crystal & symmetry & case & method & remark & isotropic ²⁹Si hyperfine parameter A_iso [MHz] & ²⁹Si dipolar hyperfine coupling T (A∥ = a_iso + 2T) [MHz] \\
\hline
silicon (Si) & - & gallium-vacancy complex (VSi–GaSi), charge 0, spin 1/2, about Cs symmetry, nucleus: Si with 4 Si at 2.36 Å, 5.91 Å from the atom with the most spin, mean of 2 alike & r2SCAN on HSE06 geometries & the isotropic part lacks core polarization & -12.7 & -1.99 \\
beta-Si3N4 & P63/m & interstitial Pt, charge +1, spin 1/2, about Ci symmetry, nucleus: Si with 4 N at 1.71 to 1.77 Å, 2.8 Å from the atom with the most spin, mean of 2 alike & PBEsol on HSE06 geometries & the isotropic part lacks core polarization & 4.15 & -0.46 \\
4H-silicon carbide & - & hydrogen–hydrogen defect pair (H_i–H_i), 4H polytype, charge -1, spin 1/2, about C1 symmetry, nucleus: Si with 4 C at 1.89 to 1.90 Å and 1 H at 1.95 Å, 1.95 Å from the atom with the most spin & r2SCAN on HSE06 geometries & this charge is never the stable one; the isotropic part lacks core polarization & -30.0 & 0.81 \\
alpha-quartz SiO2 & P3221 & interstitial Fe, charge +1, spin 3/2, about C2 symmetry, nucleus: Si with 4 O at 1.59 to 1.65 Å, 2.73 Å from the atom with the most spin & DD-PBE0 on HSE06 geometries & the isotropic part lacks core polarization & 1.42 & -0.74 \\
orthorhombic disilicon dinitride oxide (Si2N2O) & #36 & vacancy–carbon defect pair (VO–CN), charge 0, spin 1/2, about C1 symmetry, nucleus: Si with 3 N at 1.74 to 1.76 Å, 3.9 Å from the atom with the most spin & DD-PBE0 on HSE06 geometries & the isotropic part lacks core polarization & -32.8 & -2.63 \\